Calculated properties

## cristobalite-like germanium diselenide (space group I-42d), substitutional Pd on the Ge site (Pd_Ge)
HSE06 results
distance between Pd and its nearest neighbor Se in the +2 charge state: 2.42 Å
off-centre displacement of the Pd atom at charge +2: 1.71 Å
distance between Pd and its nearest neighbor Se in the 0 charge state: 2.39 Å
off-centre displacement of the Pd atom at charge 0: 0.53 Å
distance between Pd and its nearest neighbor Se in the -1 charge state: 2.42 Å
off-centre displacement of the Pd atom at charge -1: 0.36 Å